Q: What does r²SCAN+rVV10 with HSE06 band edges give for Cu3Au(111) on C(110) (diamond structure)?
A: The electron barrier is 3.97 eV.

Q: What does r²SCAN+rVV10 with HSE06 band edges give for pyrochlore Ca₂Nb₂O₇ (110) on top of tetragonal CuGaS₂ (110)?
A: The valence offset (film less substrate) is -1.27 eV and the conduction offset (film less substrate) is -0.52 eV.

Q: What does r²SCAN+rVV10 with HSE06 band edges give for Pm-3m ZrRh3(100) on C2/m Al2O3(100) (remark: this method failed a lab check: a barrier's change between two metals on one substrate)?
A: The electron barrier is 1.77 eV and the hole barrier is 4.87 eV.

Q: What does a dielectric-dependent hybrid with spin–orbit coupling give for the PbTi₀.₇₅Hf₀.₂₅O₃/KNb₀.₂₅Ta₀.₇₅O₃ heterojunction, (001) orientation, at the in-plane lattice constant of BaHf₀.₅Ti₀.₅O₃?
A: The hole barrier from the first layer into the second is 0.818 eV, the calculated first layer's gap is 2.460 eV and the calculated second layer's gap is 3.251 eV.

Q: What does DFT-r2SCAN give for the TiSi/AlGaAs₂ (110) interface?
A: The interface energy is 1.15 J/m².

Q: What does HSE06 with spin–orbit coupling give for the Ga₀.₉₃₇₅In₀.₀₆₂₅N/Ga₀.₄₃₇₅Al₀.₅₆₂₅N heterojunction, (0001) orientation, at the in-plane lattice constant of GaN?
A: The electron barrier from the first layer into the second is 0.826 eV, the calculated first layer's gap is 2.962 eV and the calculated second layer's gap is 4.217 eV.

Task: estimate the HSE06 with spin–orbit coupling result for Al0.4375Ga0.5625N/GaN on GaN(10−10) (remark: this method failed a lab check: barrier for holes).
Answer: hole barrier from the first layer into the second -0.261 eV

Task: estimate the r²SCAN+rVV10 with HSE06 band edges result for hexagonal MnTe (101̄2) on top of orthorhombic BaTiO₃ (100).
Answer: valence offset (film less substrate) 3.48 eV and conduction offset (film less substrate) 1.03 eV

Task: estimate the r²SCAN+rVV10 result for CsCl-type YbIn (110)/cubic SiC₂N₄ (110).
Answer: shortest distance across 2.41 Å and interface dipole 0.79 eV

Task: estimate the r²SCAN with HSE06 band edges result for a film of crystalline Pt₃Mg on amorphous Al₂O₃ (remark: a learned potential made the glass; doubtful).
Answer: hole barrier 3.237 eV

Task: estimate the r²SCAN with HSE06 band edges result for LaGa2 on AlN(000-1) (remark: this method failed its lab check).
Answer: electron barrier 2.92 eV and hole barrier 2.69 eV

Task: estimate the DFT-r2SCAN result for the amorphous SiO₂/largely crystalline HfO₂ stack with an Ba–Tb oxide layer, 75% Ba and 25% Tb (remark: a learned potential made the glass).
Answer: threshold shift -1.059 V, added thickness 3.014 Å and energy per cation from its crystalline oxide -1.129 eV

Task: estimate the DFT-r2SCAN result for the HfZn₂/Si (110) interface.
Answer: interface energy 0.50 J/m²

Q: What does r²SCAN+rVV10 give for Ta (110) deposited on BaF₂ (110) (fluorite type) (remark: this method failed a lab check: a work of adhesion's change between two substrates)?
A: The work of separation is 0.76 J/m², the work of adhesion (at most twice the metal's surface energy) is 0.76 J/m² and the contact angle is 137 degrees.

Task: estimate the r²SCAN+rVV10 result for Ir (001) deposited on SrF₂ (110) (fluorite type) (remark: this method failed a lab check: a work of adhesion's change between two substrates).
Answer: work of separation 0.57 J/m², work of adhesion (at most twice the metal's surface energy) 0.57 J/m² and contact angle 147 degrees

Q: What does r²SCAN+rVV10 give for Pnma BaCl2(001) on P21/m In6S7(001)?
A: The work of separation is 0.31 J/m², the shortest distance across is 2.73 Å and the interface dipole is -0.42 eV.